DFT results

compound & space group & system & method & remark & result \\
\hline
atomic I adlayer on the Mo/Si-terminated (110) surface of tetragonal MoSi$_2$ & - & 1.25 nm² cell & r²SCAN+rVV10//rev-vdW-DF2 & not checked against measurements & ΔE$_f$ per adsorbate at 0.8 nm^-2 vs. I2(g), mean -1.86 eV; ΔE$_f$ per adsorbate at 1.6 nm^-2 vs. I2(g), mean -1.85 eV; ΔE$_f$ per adsorbate at 2.4 nm^-2 vs. I2(g), mean -1.84 eV; ΔE$_f$ per adsorbate at 3.2 nm^-2 vs. I2(g), mean -1.85 eV; ΔE$_f$ per adsorbate at 4.0 nm^-2 vs. I2(g), mean -1.85 eV; ΔE$_f$ per adsorbate at 4.8 nm^-2 vs. I2(g), mean -1.85 eV \\
gaseous SiHFCl⁻ & - & singlet, anion of: chlorofluorosilyl radical & ωB97X-D3(BJ) & - & Si–H interatomic distance 1.545 Å; Si–F interatomic distance 1.679 Å; Si–Cl interatomic distance 2.240 Å; bond angle ∠(Cl–Si–F) 98 deg; bond angle ∠(Cl–Si–H) 93 deg; bond angle ∠(F–Si–H) 96 deg \\
monoclinic hafnium dioxide & P2$_1$/c, monoclinic & Cr$_\text{Hf}$, charge +2, spin 1, about C1 symmetry, nucleus: Cr with 6 O at 1.65 to 2.18 Å, part of the defect and with the most spin & HSE06 & not checked against measurements; a lower, rearranged state exists; the sign means little, as η is near 1 & nuclear quadrupole coupling e²qQ/h of ⁵³Cr 13.5 MHz; η$_Q$ 0.93 \\
rhenium grain-boundary diffusion along the CSL Σ5 (210)[001] symmetric tilt boundary in face-centred cubic iridium & - & - & PBEsol & the same calculation in r2SCAN missed its lab check; not relaxed in its magnetic state & activation energy in the easiest direction minus the bulk value -2.07 eV; Q$_{gb}$ − Q$_v$ + E$_{seg}$ (minimum over directions, E$_{seg}$ < 0 for segregation) -2.15 eV \\